{"formula": "bare Rh(111) surface", "case": "surface Rh atom (bonded to H and 9 Rh; level with the adsorbate-free surface's top heavy atom; one of 4 alike) beside reacted H2 (split into 2 × H (on Rh)), coverage 1.01 per nm²", "xc": "r2SCAN ΔSCF on r2SCAN+rVV10 geometries", "remark": "other products may be lower", "Rh 3d5/2 BE (vs. EF, one-point calibration to experiment) [eV]": 306.77, "XPS chemical shift of Rh 3d5/2 from the substrate component [eV]": -0.45, "initial-state term of ΔEB(Rh 3d5/2) relative to the substrate line [eV]": -0.49, "screening component of the substrate-referenced rhodium 3d5/2 binding-energy shift [eV]": 0.04}